Calculated properties

Compound	Space group	Method	Elastic constant C12 [GPa]	Elastic constant C13 [GPa]	Elastic constant C33 [GPa]	Elastic constant C44 [GPa]	Largest spin moment on one atom [μB]	Poisson's ratio (Hill average)
NiCo₂W	I-4m2, tetragonal	DFT (PBEsol)	249.5	215.7	428.3	171.1	0.589	0.299